Task: estimate the rev-vdW-DF2 result for an ordered monolayer of the carboxylic acid C7H5F9O2 (R-COOH → RCOO* + ½ H2, R = 1H,1H,2H,2H-perfluorohexyl) on uncoated TiN(100) substrate (coverage 3.2 molecules nm⁻², 2 per surface cell) (remark: this kind of calculation missed its lab check).
Answer: monolayer height, measured from the uncoated surface's highest atom to the molecules' highest atom with H omitted 9.2 angstrom

Q: What does rev-vdW-DF2 give for an ordered monolayer of the sulfonic acid C12H26O3S (R-SO3H → RSO3* + ½ H2, R = dodecyl) on clean Ag(111) (coverage 3.47 molecules nm⁻², 1 per surface cell) (remark: this kind of calculation missed its lab check)?
A: The monolayer height, measured from the uncoated surface's highest atom to the molecules' highest atom with H omitted is 12.7 angstrom.

Q: What does rev-vdW-DF2 give for an ordered monolayer of the phosphonic acid C4H11O3P (R-PO(OH)2 → RPO3H* + ½ H2, R = butyl) on clean Re(0001) (coverage 4.36 molecules nm⁻², 2 per surface cell) (remark: this kind of calculation missed its lab check)?
A: The monolayer height, measured from the uncoated surface's highest atom to the molecules' highest atom with H omitted is 7.2 angstrom.

Task: estimate the rev-vdW-DF2 result for an ordered monolayer of the thiol C12H23F3S (R-SH → RS* + H*, R = 12,12,12-trifluorododecyl, H* on a surface anion) on clean wurtzite ZnO(10-10) (coverage 3.98 molecules nm⁻², 2 per surface cell) (remark: this kind of calculation missed its lab check).
Answer: monolayer height, measured from the uncoated surface's highest atom to the molecules' highest atom with H omitted 13.8 angstrom

Q: What does rev-vdW-DF2 give for an ordered monolayer of C6H6O (R-OH → RO* + H*, R = phenyl, H* on a surface anion) on bare tetragonal SrTiO3(001), TiO2-ended (coverage 3.3 molecules nm⁻², 1 per surface cell) (remark: this kind of calculation missed its lab check)?
A: The monolayer height, measured from the uncoated surface's highest atom to the molecules' highest atom with H omitted is 4.4 angstrom.

Task: estimate the rev-vdW-DF2 result for an ordered monolayer of the alcohol C4H10O (R-OH → RO* + H*, R = butyl, H* on a surface anion) on clean hexagonal La2O3(0001) (coverage 3.74 molecules nm⁻², 2 per surface cell) (remark: this kind of calculation missed its lab check; includes a rearrangement of the surface).
Answer: monolayer height, measured from the uncoated surface's highest atom to the molecules' highest atom with H omitted 4.8 angstrom

Task: estimate the rev-vdW-DF2 result for an ordered monolayer of the thiol C7H8S (R-SH → RS* + H*, R = benzyl, H* on a surface anion) on unmodified HfO2(001) in the monoclinic phase (coverage 3.79 molecules nm⁻², 2 per surface cell) (remark: this kind of calculation missed its lab check).
Answer: monolayer height, measured from the uncoated surface's highest atom to the molecules' highest atom with H omitted 5.3 angstrom

Task: estimate the rev-vdW-DF2 result for an ordered monolayer of the sulfonic acid C18H38O3S (R-SO3H → RSO3* + H*, R = octadecyl, H* on a surface anion) on bare SnO2(110) in the rutile structure (coverage 4.66 molecules nm⁻², 2 per surface cell) (remark: this kind of calculation missed its lab check; sensitive to the slab's thickness; not every molecule is bonded to the surface).
Answer: monolayer height, measured from the uncoated surface's highest atom to the molecules' highest atom with H omitted 20.9 angstrom

Task: estimate the rev-vdW-DF2 result for an ordered monolayer of the phosphonic acid C6H7O3P (R-PO(OH)2 → RPO3H* + H*, R = phenyl, H* on a surface anion) on uncoated AlN(10-10) substrate (coverage 2.59 molecules nm⁻², 2 per surface cell) (remark: this kind of calculation missed its lab check; protons moved, so the layer isn't quite the equation's product).
Answer: monolayer height, measured from the uncoated surface's highest atom to the molecules' highest atom with H omitted 6.6 angstrom

Q: What does rev-vdW-DF2 give for an ordered monolayer of the sulfonic acid C6H6O3S (R-SO3H → RSO3* + H*, R = phenyl, H* on a surface anion) on adsorbate-free β-phase Ga2O3(010) (coverage 2.91 molecules nm⁻², 2 per surface cell) (remark: this kind of calculation missed its lab check)?
A: The monolayer height, measured from the uncoated surface's highest atom to the molecules' highest atom with H omitted is 5.1 angstrom.

Task: estimate the rev-vdW-DF2 result for an ordered monolayer of the alcohol C10H5F17O (R-OH → RO* + ½ H2, R = 1H,1H,2H,2H-perfluorodecyl) on clean Rh(111) (coverage 2.68 molecules nm⁻², 1 per surface cell) (remark: this kind of calculation missed its lab check).
Answer: monolayer height, measured from the uncoated surface's highest atom to the molecules' highest atom with H omitted 11.5 angstrom

Task: estimate the rev-vdW-DF2 result for an ordered monolayer of the carboxylic acid C8H8O2 (R-COOH → RCOO* + ½ H2, R = benzyl) on clean Mo(110) (coverage 3.58 molecules nm⁻², 1 per surface cell) (remark: this kind of calculation missed its lab check; a carboxylate has bent over, and binds through its carbon too).
Answer: monolayer height, measured from the uncoated surface's highest atom to the molecules' highest atom with H omitted 6.5 angstrom

Task: estimate the rev-vdW-DF2 result for an ordered monolayer of the alcohol C4H10O (R-OH → RO* + ½ H2, R = butyl) on clean Cu(100) (coverage 5.26 molecules nm⁻², 2 per surface cell) (remark: this kind of calculation missed its lab check).
Answer: monolayer height, measured from the uncoated surface's highest atom to the molecules' highest atom with H omitted 5.5 angstrom

Task: estimate the rev-vdW-DF2 result for an ordered monolayer of the phosphonic acid C6H7O3P (R-PO(OH)2 → RPO3* + H2, R = phenyl) on bare Pt(111) (3.75 molecules per nm², 1 per cell) (remark: this kind of calculation missed its lab check).
Answer: monolayer height, measured from the uncoated surface's highest atom to the molecules' highest atom with H omitted 7.1 angstrom

Task: estimate the rev-vdW-DF2 result for an ordered monolayer of the alkene C20H40 (Ge-H* + R-CH=CH2 → Ge-CH2CH2R*, R = octadecyl) on H-terminated Ge(111) (one H per surface Ge atom) (coverage 3.61 molecules nm⁻², 1 per surface cell) (remark: this kind of calculation missed its lab check).
Answer: monolayer height, measured from the uncoated surface's highest atom to the molecules' highest atom with H omitted 17.0 angstrom

Task: estimate the rev-vdW-DF2 result for an ordered monolayer of the sulfonic acid C12H26O3S (R-SO3H → RSO3* + H*, R = dodecyl, H* on a surface anion) on uncoated RuO2(110) substrate (coverage 2.55 molecules nm⁻², 1 per surface cell) (remark: this kind of calculation missed its lab check; r2SCAN+rVV10's magnetism here may be an artefact; without spin, though the layer may be magnetic).
Answer: monolayer height, measured from the uncoated surface's highest atom to the molecules' highest atom with H omitted 8.8 angstrom